Q: What does r2SCAN+rVV10 give for a (110)-oriented SrTiO3/BaZrO3 perovskite superlattice (1 and 1 cation planes in turn, stress-free) (remark: not checked against measurements)?
A: The relative energy ΔE referenced to 0.5 perovskite SrTiO3 and 0.5 perovskite BaZrO3 is 163.9 meV per formula unit.